AlIn5As4P2 (Pmm2, orthorhombic) was studied in GGA-PBEsol, where its computed direct gap Eg,dir equals 0.188 eV.